Simulation summary

| crystal | symmetry | case | functional | remark | result |
|---|---|---|---|---|---|
| CsK₄ClI₄ | Immm, No. 71 | - | DFT-HSE06 | - | mean interatomic distance between potassium and its 6 nearest neighbouring atoms 3.544 Å |
| SrBaCu₂As₂ | P3̄m1, No. 164 | - | WC | - | ΔH_f -0.84 eV per atom |
| La₆LuScO₂ | Fm3̄m, No. 225 | +1% biaxial strain parallel to (001), zero out-of-plane strain | DFT-PBEsol | - | softest optical mode frequency at q = 0 (negative if unstable) 48.71 cm-1 |
| La₆ZnCd₃ | Amm2, No. 38 | - | DFT-r2SCAN | - | volume per atom 30.8 Å^3/atom |
| half-Heusler TiPtGe | - | -1.5% biaxial strain parallel to (110) | DFT-PBEsol | - | strain energy 7.151 meV/atom; ⟨σ_∥⟩ (tension positive) -4.537 GPa |
| Li₂GaBSe₄ | I4̄, No. 82 | in the Li₂GaBS₄ lattice | PBEsol0 | - | theoretical minimum direct band gap 3.405 eV |
| K₂ZrCl₂I₄ | C2/m, No. 12 | - | GW (G0W0@PBEsol) | - | theoretical band gap E_g 3.59 eV |
| VNb₂CN₂ | I4/mmm, No. 139 | in the TiNb₂CN₂ lattice | r²SCAN+D3(BJ)+SOC | - | D(E) averaged from about 0.2 eV below to about 0.2 eV above E_F 0.510 states/eV per atom |
| Ca₂TeF₂ | Fmmm, No. 69 | - | DFT-PBEsol | doubtful: it relaxed to a cell whose proportions differ from the given one's by over 8% | volume per atom 19.0 Å^3/atom |
| TaMo₃Ni₂ | Fmm2, No. 42 | - | SevenNet-l3i5 (machine-learned potential) | without LO-TO splitting | highest Γ-point phonon frequency 347 cm-1 |
| GdSiO | C2/m, No. 12 | - | DFT-r2SCAN | - | isotropic aggregate V_S 3.276 km/s; Θ_D (elastic) 414.4 K |
| Ti₂Si | I4/mcm, No. 140 | - | r²SCAN-L | - | ΔH_f -0.65 eV per atom |
| Zr2HgN | Cmcm | on the lattice of Zr2ZnN | DFT-r2SCAN | - | D(E) averaged from about 0.2 eV below to about 0.2 eV above E_F 0.426 states/eV per atom |
| ZrTi3Te8 | R-3m | -0.5% uniaxial strain along [1-100] | r²SCAN+D3(BJ) | - | theoretical band gap E_g 0.00 eV |
| WMoGeSi3 | Amm2 | - | r²SCAN+SOC | - | theoretical band gap E_g 0.00 eV |
| Sn₄ZrS₉Te | P3m1, No. 156 | - | PET-OMat-S (machine-learned potential) | doubtful: it includes the strain energy of another functional's geometry | ΔH_f -0.56 eV per atom |
| Sn₂GeSi | P3m1, No. 156 | +1.5% biaxial strain parallel to (112̄0), zero out-of-plane strain | DFT (LDA) | - | theoretical band gap E_g 0.00 eV |
| MnRh₂ | C2/m, No. 12 | - | DFT-r2SCAN | not the ground state | D(E) averaged from about 0.2 eV below to about 0.2 eV above E_F 1.023 states/eV per atom; spin polarisation in the vicinity of the Fermi level 40.39 %; largest local magnetic moment (spin contribution) 3.870 μ_B |
| Li2BiSbTe4 | P2/m | - | DFT (LDA) | doubtful: it includes the strain energy of another functional's geometry | ΔH_f -0.47 eV per atom |
| HfThCl₈ | I4̄m2, No. 119 | - | DFT-r2SCAN | - | lattice parameter along the a axis 8.234 Å; lattice constant c 7.450 Å; ρ_calc 4.564 g/cm³; ⟨d_NN⟩ 2.597 Å; d_min(Hf–first shell) 2.505 Å; maximum distance from Hf to its first-shell neighbors 2.772 Å |
| Ta₂W₂Ru | I4/mmm, No. 139 | - | LAK | - | D(E) averaged from about 0.2 eV below to about 0.2 eV above E_F 0.635 states/eV per atom |
| Mg₃AuAl₃Si₂ | P6̄2m, No. 189 | - | TM | - | D(E) averaged from about 0.2 eV below to about 0.2 eV above E_F 0.281 states/eV per atom |
| Mg2GaPN4 | Pmn21 | +0.8% biaxial strain in the (001) plane | DFT-r2SCAN | - | total (electronic + ionic) dielectric constant 8.9 |
| skippenite (Bi₂Se₂Te) | - | -0.75% biaxial strain parallel to (0001) | r²SCAN+D3(BJ) | - | strain energy 0.880 meV/atom; ⟨σ_∥⟩ (tension positive) -0.615 GPa |
| MgZn₂Te₃ | P4̄m2, No. 115 | - | GW (G0W0@r²SCAN) | - | theoretical band gap E_g 2.77 eV |
| ZnSnO₃ (zinc tin trioxide) | Pnma, No. 62 | - | DFT-r2SCAN | doubtful: two programs disagree under PBEsol | unit-cell parameter b 7.809 Å |
| Ga₄As₃Bi | Amm2, No. 38 | - | AM05 | - | volume per atom 25.0 Å^3/atom |
| NaLiBaSnO₄ | I4̄, No. 82 | - | RPA@r²SCAN | - | ΔH_f -2.22 eV per atom |
| WNb₂Rh₃ | P4/mmm, No. 123 | - | v2-sregTM | - | D(E) averaged from about 0.2 eV below to about 0.2 eV above E_F 0.780 states/eV per atom |
| BaMnSi | P4/nmm, No. 129 | - | DFT (LDA) | - | theoretical band gap E_g 0.00 eV |
| Ag₂P₂O₇ | C2/m, No. 12 | applied [001]–[010] shear of +2.25% | MACE-MPA-0 (machine-learned potential) | - | strain energy 0.631 meV/atom; shearing stress 0.654 GPa |
| CaPt₂Sn | P4/mmm, No. 123 | - | PET-OMat-S (machine-learned potential) | - | shear modulus (VRH average) 25.26 GPa; VRH Young's modulus 70.11 GPa; elastic modulus C11 146.5 GPa; elastic modulus C12 71.81 GPa; elastic modulus C13 92.61 GPa; elastic modulus C33 131.7 GPa |